Compound & Space group & Case & Method & Remark & Result \\
\hline
InAl$_3$As$_4$ & Amm2 & - & HSE03 & - & theoretical band gap 1.76 eV \\
LaPb$_2$TaO$_6$ & Fm$\bar{3}$m & - & r2SCAN & - & energy of formation -2.42 eV per atom \\
Ta$_4$MnS$_8$ & P6$_3$/mmc & - & PBE & - & lattice constant a 6.683 Å; lattice constant c 12.48 Å; density 7.121 g/cm³; mean distance to the nearest neighbour 2.481 Å; shortest distance from S to its first shell of neighbours 2.457 Å; longest distance from S to its first shell of neighbours 2.499 Å \\
AgZn$_2$GaS$_4$ & Pmn2$_1$ & - & SCAN & - & theoretical smallest direct gap 2.061 eV \\
CoMgAl$_4$O$_8$ & F$\bar{4}$3m & - & PBEsol & - & hole mass (harmonic mean over directions) 4.003 m_e; largest spin moment on one atom 2.516 μB \\
TaTe$_2$ & P6$_3$/mmc & - & rev-vdW-DF2 & - & density of states within about 0.2 eV of the Fermi level 0.939 states/eV per atom \\
TiTaAl$_2$ & Pmmm & - & PET-OMat-S (machine-learned potential) & - & lowest optical phonon at the zone centre (negative if imaginary) 90.81 cm⁻¹ \\
SnTiSe$_4$ & P$\bar{3}$m1 & - & r2SCAN & doubtful: it includes the strain energy of another functional's geometry & energy of formation -0.83 eV per atom \\
InNaO & P4/mmm & -2.4% biaxial strain in the (001) plane & PBEsol & - & strain normal to the (001) plane 0.481 % \\
Sr2TiMoO6 & I4/m & -3% uniaxial strain along [100] & PBE & - & theoretical band gap 0.00 eV \\
Ag$_3$Y$_2$In$_3$ & P$\bar{6}$m2 & - & PET-OMat-S (machine-learned potential) & - & volume 25.6 Å³ per atom \\
InGaN$_2$ & P3m1 & - & PBEsol & - & volume 13.4 Å³ per atom \\